Computed values

1. Cd2ZnTe2Se (P3m1, #156): DFT-HSE06 theoretical band gap 1.33 eV
2. Cd4ZnTe5 (R3m): DFT-r2SCAN density 5.64 g/cm³, energy above competing phases 14 meV/atom, cohesive energy 2.26 eV/atom
3. Sr2GaGeP (P21/m): strained cells' stresses (r²SCAN) longitudinal modulus, as AMSET was given it 76 GPa
4. monoclinic In2Ge2O7: DFT-r2SCAN electronic permittivity by r2SCAN 3.60